| compound | symmetry | case | method | remark | result |
|---|---|---|---|---|---|
| wurtzite-structure Al₀.₆₇Sc₀.₃₃N containing 8.33 at.% calcium and 8.33 at.% titanium relative to total cations | - | zero pressure, one Al₂₄Sc₁₆Ti₄Ca₄N₄₈ SQS | DFT (LDA) | not checked against measurements | lattice constant a 3.357 Å; lattice constant c 4.794 Å |
| gaseous V(NCO)4 | - | name: tetrakis(isocyanato)vanadium | ωB97X-D3(BJ) | - | Hirshfeld charge on the V atom 0.66 e; Hirshfeld charge on each isocyanato ligand -0.16 e; Hirshfeld spin population on the V atom 0.85; Hirshfeld spin population on each isocyanato ligand 0.04 |
| ZnS | P6₃mc, No. 186 | mode I cleavage on (0001), wurtzite phase, 2.34 Å gap between atomic planes at the cut, one surface ending in Zn, the other in S | DFT-r2SCAN | not checked against measurements | peak traction (in rigid separation) 17.2 GPa; opening at the peak traction 0.6 Å |
| amorphous HfO₂ film on amorphous InGa₃Zn₂O₈ | - | O atom (bonded to 1 Sn at 1.92 Å, 1 Ga at 1.92 Å and 1 In at 2.07 Å; bonded to the added Sn; 2.3 Å into the amorphous InGa3Zn2O8 from the interface) at Sn on Ga's site with added H (charge +2; 2.3 Å into the amorphous InGa3Zn2O8 from the interface) in a stack | DFT-HSE06 | one small model of the interface; includes a wider rearrangement of the stack; atoms move off their sites | intrinsic-atomic-orbital (IAO) charge of O (ground state) -0.82 e |
| indium gallium oxide (amorphous, 1 In per 2 Ga) | - | In atom (bonded to 6 O; 2.61 Å from the defect) at interstitial H (charge -1; as a hydroxyl; nearest metals Ga at 2.5 Å, In at 2.6 Å, Ga at 2.8 Å, In at 2.9 Å and Ga at 2.9 Å) | DFT-r2SCAN | such values missed their lab check, which had only other elements; a learned potential made the glass; metals trap two of the electrons, and in HSE06 such forms are almost never as stable as charge +1; includes a lasting rearrangement of the glass; the sign means little, as η is near 1 | quadrupole coupling C_Q of ¹¹⁵In -131 MHz; field-gradient asymmetry η 0.94 |
| hydrogen-terminated silicon (100)-(2×1) with one hydrogen atom at each end of every dimer | - | band of the skeletal bend at C bonded to three C and Ru (the higher in wavenumber of 2 such; 2 modes per cell) at the reacting site after the step Si-H* + Ru(EtCp)(dmpd) → Si-Ru(EtCp)* + Hdmpd (dmpd = 2,4-dimethylpentadienyl), computational cell 1.2 nm² in area | r2SCAN+rVV10 | not checked against measurements; the product may have lower forms | infrared intensity (per cell, field normal to the surface) 1.0 km/mol |
| monoclinic ZrO₂ | P2₁/c, No. 14 | F substituting for O adjacent to Y substituting for Zr, ground-state configuration in each charge state | DFT-r2SCAN | not checked against measurements | lowest principal value of the elastic dipole (positive if it expands the crystal) (charge 0) 4.6 eV; middle principal value of the elastic dipole (positive if it expands the crystal) (charge 0) 7.5 eV; highest principal value of the elastic dipole (positive if it expands the crystal) (charge 0) 11.1 eV |
| α-cristobalite SiO2(101) with 4.9 single silanols per nm² | - | O atom (in GeH3O3; bonded to H and O; accepting an H bond from O, donating an H bond to O) of the adsorbed product of the step O-GeH3* + O3 → O-GeH2(OOOH)* (earlier: Ge2H6 binds at O-H and loses GeH3 as GeH4; GeH3 = germyl), coverage 0.61 per nm² | PBEsol ΔSCF on r2SCAN+rVV10 geometries | not checked against measurements; the product may have lower forms | core-level O 1s binding-energy shift (relative to O bonded to O in gaseous O3) -2.33 eV |
| reaction Rh(Me-amd)(CO)2* → Rh(Me-amd)(CO)* + CO* on Rh(111) precovered with 10.2 H per nm² | - | 1.57 nm² cell, Me-amd: N,N'-dimethylacetamidinate | RPBE//rev-vdW-DF2 | a ligand is bound by another atom than usual | activation barrier from the adsorbed reactant 0.13 eV |
| the reaction H2* → 2 H* on Mo(110) precovered with 1.8 CH2CHCHCH2 per nm² | - | 1.12 nm² cell | harmonic transition-state theory on optB88-vdW//rev-vdW-DF2 | the same calculation in rev-vdW-DF2 missed its lab check on clean surfaces' barriers; the layer has a lower arrangement that the search missed | log10 of the forward rate constant in s⁻¹ (200 °C) 12.0; log10 of the forward rate constant in s⁻¹ (300 °C) 12.2; log10 of the forward rate constant in s⁻¹ (400 °C) 12.4; log10 of the backward rate constant in s⁻¹ (300 °C, per site at unit coverages) 3.1; log10 of the reaction probability per collision from the gas (300 °C, if the layer doesn't block it) 0.0 |
| ordered Hf₀.₅Zr₀.₅O₂ | Pc, No. 7 | N substituting for O adjacent to Y substituting for Zr, polar orthorhombic phase, Hf and Zr in alternate (001) planes, charge +3, at a 3-fold site of O, C1 symmetry, atom: the defect's N, with 2 O, 2 Hf and 1 Y as neighbours | DFT-r2SCAN | - | on-site force constant (stiffest axis, with all other atoms held) 41.9 eV/Å²; on-site force constant (middle axis, with all other atoms held) 32.9 eV/Å²; on-site force constant (softest axis, with all other atoms held) 9.83 eV/Å² |
| clean (110) surface of InAs | - | neutral C atom on As's site, slab model with a 1.57 nm² lateral cell | RPBE//r2SCAN+rVV10 | r2SCAN+rVV10 missed its lab check | segregation energy from the sixth atomic layer to the top atomic layer (negative if favourable) 0.39 eV; segregation energy from the sixth atomic layer to the second atomic layer (negative if favourable) -0.02 eV; segregation energy from the sixth atomic layer to the third atomic layer (negative if favourable) 0.15 eV; segregation energy from the sixth atomic layer to the fourth atomic layer (negative if favourable) -0.01 eV |
| product complex of the gas-phase ligand exchange SnCl2 + Al(N(CH3)2)3 → Sn(N(CH3)2)Cl + Al(N(CH3)2)2Cl | - | spin singlet | ωB97X-D3(BJ) | - | Al-Cl distance (bond that the reaction forms) 2.14 Å; Al-Cl Mayer bond order (bond that the reaction forms) 1.13 |
| a-InGaZnO₄ at a low density of 5.53 g/cm³ | - | Ga atom (bonded to 4 O; 3.09 Å from the defect) at an O vacancy holding two H (charge 0; as two H on metals; the missing O was bonded to 3 In and 1 Ga; nearest metals Ga at 1.9 Å, In at 2.3 Å, In at 2.4 Å, In at 2.8 Å and Zn at 3.3 Å) | LAK on r2SCAN geometries | such values missed their lab check; a learned potential made the glass; includes a lasting rearrangement of the glass | quadrupole coupling C_Q of ⁷¹Ga 25.0 MHz |
| reaction NiCp(NO)* + H* → Ni(NO)* + CpH* on Al-terminated NiAl(100) | - | - | harmonic transition-state theory on rev-vdW-DF2 | this method missed its lab check on barriers; only an estimate, as no saddle converged | log10 of the backward rate constant in s⁻¹ (300 °C, per site at unit coverages) -4.9 |
| gaseous Si2H5Cl | - | name: chlorodisilane | G0W0@ωB97X-D3(BJ)//ωB97X-D3(BJ) | not checked against measurements | binding energy of occupied level 10 (counted from the highest, with levels of like energy grouped) 25.3 eV |